Computed values

## lanthanum gallium aluminum nitride La2Ga3AlN6 in P1, (1-10) facet
DFT (PBEsol) results
specific surface energy: 1.29 J/m²

## hexagonal molybdenum ditelluride
r2SCAN+rVV10 results
volumetric mass density: 7.57 g cm⁻³
formation energy ΔE_cp relative to the most competing phases: -79 meV atom⁻¹
cohesive energy per atom: 3.98 eV per atom
expt.: density 7.7 g/cm³ (hexagonal, 298 K), cohesive energy 4.05 eV per atom (heats of formation)

## gallium aluminum antimonide GaAlSb2 in P3m1
r2SCAN+rVV10 results
magnetic moment per atom: 0.00 Bohr magnetons per atom

## radium copper oxide RaCu2O4 in Cmmm
HSE06 hybrid DFT results
E_f: -1.19 eV per atom

## AlNO4Ti2 in Cmcm
TASK results
theoretical TASK band gap indirectness (E_dir − E_g): 0.00 eV

## cesium magnesium tin chloride Cs2MgSnCl6 in Fm-3m, (100) facet
r2SCAN meta-GGA results
specific surface energy: 0.19 J/m²

## Ge2Li2MgTe4 in R-3m
r2SCAN+rVV10 results
E_f: -0.55 eV per atom

## SrYZr2N4 in R-3m
r2SCAN meta-GGA results
magnetic moment per atom: 0.00 Bohr magnetons per atom

## Y4Si3H4Br4F10 in P-1
r2SCAN meta-GGA results
volumetric mass density: 3.50 g cm⁻³
formation energy ΔE_cp relative to the most competing phases: 48 meV atom⁻¹
cohesive energy per atom: 4.83 eV per atom

## potassium sodium lithium phosphide K3Na2LiP18 in P1
r2SCAN meta-GGA results
shear modulus G: 7 GPa
modulus of elasticity in tension: 19 GPa

## barium bismuth mercury oxide Ba4Bi3HgO12 in I41/a
r2SCAN+rVV10 results
volumetric mass density: 8.21 g cm⁻³
formation energy ΔE_cp relative to the most competing phases: -31 meV atom⁻¹
cohesive energy per atom: 4.53 eV per atom

## copper nickel oxide CuNi3O6 in Cmmm
r2SCAN+DMFT at 600 K, paramagnetic, with an assumed rate for phonons results
DMFT resistivity at 600 K: 231 μΩ cm

## GeSnTe5Zn3 in R3m
HSE06 hybrid DFT results
theoretical band gap E_g: 1.11 eV

## CaMg4SnBi2 in R-3m, (10-14) surface
r2SCAN meta-GGA results
specific surface energy: 0.45 J/m²

## manganese(II) titanate in Pnma, (120) facet
r2SCAN+U results
valence band maximum below the vacuum level: 6.16 eV

## silver tin phosphide Ag3Sn5P6 in I-43m
r2SCAN+rVV10 results
bulk modulus B_0: 63 GPa

## 1T-titanium diselenide
r2SCAN+D4 results
magnetic moment per atom: 0.00 Bohr magnetons per atom

## GeMoN4 in R3m
r2SCAN, without spin-orbit coupling, averaged at 300 K, over all directions results
direction-averaged hole mass: 0.59 m0

## silver iron platinum oxide AgFePtO4 in P2/m
r2SCAN+U results
E_f: -0.93 eV per atom

## strontium mercury antimonide Sr3Hg3Sb4 in P2/m
r2SCAN meta-GGA results
magnetic moment per atom: 0.00 Bohr magnetons per atom

## K2Ag2Au intermetallic in Immm
r2SCAN meta-GGA results
E_f: -0.13 eV per atom

## HPPtS in Pc
r2SCAN meta-GGA results
E_f: -0.48 eV per atom

## Au3IK2S2 in R-3m
r2SCAN meta-GGA results
bulk modulus B_0: 13 GPa

## Cu2MgSe4Si in Pmn21
TASK results
theoretical band gap E_g: 2.15 eV

## CsTlP2S6 in Imm2, (100) surface
r2SCAN meta-GGA results
specific surface energy: 0.12 J/m²

## LiW3O8 in P-1
r2SCAN meta-GGA results
volumetric mass density: 8.59 g cm⁻³
formation energy ΔE_cp relative to the most competing phases: 92 meV atom⁻¹
cohesive energy per atom: 6.21 eV per atom

## ScAl3O6 in Cm
r2SCAN meta-GGA results
volumetric mass density: 3.59 g cm⁻³
formation energy ΔE_cp relative to the most competing phases: 60 meV atom⁻¹
cohesive energy per atom: 6.57 eV per atom

## gadolinium beryllium tungsten oxide Gd2Be3W2O12 in I41/acd
r2SCAN, with HSE06's ε∞ results
wavenumber of the highest vibrational mode at the Brillouin zone center with TO–LO splitting: 904 cm^-1
width of the range with a negative dielectric constant within the 770–1250 cm⁻¹ window: 82 cm^-1

## CdSiTe4Tl2 in I-42m, temperature: 600, bands: hse06, carriers: electrons, doping: 19
perturbation theory (r2SCAN) results
clamped-ion permittivity ε_∞ used for AMSET transport calculations: 10.0

## yttrium silver telluride YAgTe2 in P3m1
HSE06 hybrid DFT results
mean atomic volume: 32.0 Å³/atom

## copper indium tin sulfide CuInSn2S4 in P21/c, no spin
r2SCAN+rVV10 results
mean atomic volume: 23.0 Å³/atom

## As4CdGa2Ge in I-42m
r2SCAN meta-GGA results
E_f: -0.29 eV per atom